First-principles data

At the r2SCAN+rVV10 level, thallium manganese neptunium telluride (Tl$_{3}$MnNp$_{2}$Te$_{6}$) (#12) shows a sizes of spin moments (with spin-orbit coupling, Mn) of 4.46 μB, a sizes of spin moments (with spin-orbit coupling, Np) of 3.53 μB and a net spin moment (with spin-orbit coupling) of 11.85 μB per formula unit. According to hybrid DFT (HSE06), iron vanadium oxide (FeV$_{3}$O$_{8}$) (#2) has a calculated band gap of 2.3 eV. At the r2SCAN+rVV10 level, CsTlAsH (#156) shows an electron mass (in the ab plane) of 0.23 m_e and an electron mass (along c) of 0.71 m_e. At the DFT (r2SCAN) level, yttrium titanium silicide (YTi$_{2}$Si$_{2}$) (#139) (remark: metallic, and in good metals electrons carry most of the heat) shows a bulk over shear modulus of 1.60, a longitudinal sound speed of 6.89 km/s, a transverse sound speed of 4.02 km/s, a mean sound speed of 4.46 km/s, a Debye temperature of 502 K and a minimum lattice thermal conductivity of 1.2 W/(m K). At the DFT (r2SCAN) level, Ba2MgTe3O12 (R-3m) shows an electron mass (in the ab plane) of 0.44 m_e and an electron mass (along c) of 0.37 m_e. At the r2SCAN+rVV10 level, C$_{9}$H$_{13}$ClO$_{4}$ (#4) shows a field gradient Vzz (Cl) of 33.5 ×10²¹ V/m², a field gradient's asymmetry (Cl) of 0.04, a quadrupole coupling size (Cl) of 66.2 MHz and a highest NQR line (Cl) of 33.1 MHz. According to r2SCAN+rVV10, PtPS (#60) has a volume of 19 Å³/atom. According to DFT (r2SCAN), intermetallic TiAuZn (#194) has an electrons per atom (filled shells, Ti 3d) of 3.0, a band centre from the Fermi level (filled shells, Ti 3d) of -1.77 eV, an electrons per atom (filled shells, Au 5d) of 9.6, a band centre from the Fermi level (filled shells, Au 5d) of -5.42 eV, an electrons per atom (filled shells, Zn 3d) of 9.9 and a band centre from the Fermi level (filled shells, Zn 3d) of -7.64 eV. At the hybrid DFT (HSE06) level, Ba$_{2}$N$_{2}$S (#15) shows a calculated least direct gap of 1.49 eV. At the DFT (r2SCAN) level, Sr$_{5}$Si$_{2}$N$_{6}$ (#12) shows an electron mass (at 4° from the normal to the bc plane) of 0.42 m_e, an electron mass (along b) of 0.45 m_e and an electron mass (at 4° from c) of 0.55 m_e. At the r2SCAN+U shifted to the HSE06 gap level, potassium iron fluoride (K$_{2}$FeF$_{5}$) (#12) shows a refractive index at long wavelengths of 1.48, an electronic permittivity of 2.19, a refractive index at 589 nm of 1.49, a birefringence at long wavelengths of 0.013, a birefringence at 589 nm of 0.014 and a Abbe number of 53. According to DFT (r2SCAN), intermetallic Sc$_{4}$Au$_{3}$Al (#166) has an electrons per atom (filled shells, Sc 3d) of 1.9, a band centre from the Fermi level (filled shells, Sc 3d) of -2.28 eV, an electrons per atom (filled shells, Au 5d) of 9.5, a band centre from the Fermi level (filled shells, Au 5d) of -5.31 eV, an electrons per atom (filled shells, Al 3p) of 2.8 and a band centre from the Fermi level (filled shells, Al 3p) of -2.56 eV. According to DFT (r2SCAN), intermetallic Th$_{4}$PdPt$_{3}$ (#25) has a calculated band gap with spin-orbit coupling of 0.00 eV. According to r2SCAN+rVV10, VSbF$_{10}$ (#2) has a bulk over shear modulus of 2.17, a longitudinal sound speed of 2.61 km/s, a transverse sound speed of 1.39 km/s, a mean sound speed of 1.56 km/s, a Debye temperature of 191 K and a minimum lattice thermal conductivity of 0.51 W/(m K). At the DFT (r2SCAN) level, lanthanum titanium manganese germanide (LaTiMnGe$_{2}$) (#119) shows an elastic constant (C11) of 151 GPa, an elastic constant (C12) of 52.0 GPa, an elastic constant (C13) of 55.9 GPa, an elastic constant (C33) of 142 GPa, an elastic constant (C44) of 66.6 GPa and an elastic constant (C66) of 53.0 GPa. At the r2SCAN+rVV10 level, Rb2Cu2CrTe4 (C2/m) shows a largest spin moment within a sphere of 3.19 μB. According to hybrid DFT (HSE06), strontium bismuth manganese oxide (SrBiMn$_{2}$O$_{6}$) (#8) has a sizes of the largest moments within atomic spheres (Mn) of 3.13 μB. According to DFT (r2SCAN), Hf2MoB6 (P6/mmm) has a mean Bader charge (Hf) of 1.70 e, a mean Bader charge (Mo) of 0.93 e and a mean Bader charge (B) of -0.72 e. At the r2SCAN+U shifted to the HSE06 gap level, CaFeSi$_{2}$O$_{6}$ (#15) shows a refractive index at 589 nm (at 35° from a) of 1.75, a refractive index at 589 nm (along b) of 1.76 and a refractive index at 589 nm (at 50° from c) of 1.78. As measured, it has a refractive index of 1.73 (hedenbergite (clinopyroxene), at 589 nm, anisotropic crystal). According to DFT (r2SCAN), hafnium copper oxide (Hf$_{3}$CuO) (#63) has a calculated band gap with spin-orbit coupling of 0.00 eV. According to DFT (r2SCAN), copper manganese indium selenide (CuMn$_{4}$InSe$_{8}$) (#216) has a site moments (Cu) of -0.17 μB, a site moments (In) of 0.04 μB and a site moments (Mn) of 4.00 μB. At the DFT (r2SCAN) level, intermetallic MgAu$_{12}$Al$_{6}$ (#148) shows an interband ε2 (3 eV) of 9.9 and an interband ε2 (5 eV) of 4.8. At the DFT (r2SCAN) level, LiYbP$_{4}$O$_{12}$ (#15) shows a mean Bader charge (Li) of 0.91 e, a mean Bader charge (Yb) of 2.36 e, a mean Bader charge (P) of 3.89 e and a mean Bader charge (O) of -1.57 e. At the DFT (r2SCAN) level, intermetallic MgZn$_{3}$Al$_{2}$ (#15) shows a nearest neighbours (Zn–Al) of 2.75 Å and a nearest neighbours (Mg–Al) of 2.82 Å.